First-principles data

Within DFT-PBEsol, orthorhombic Sc2HfNiCu2Al3 [Ima2] is found to have a cell volume per atom of 15.9 Å^3/atom.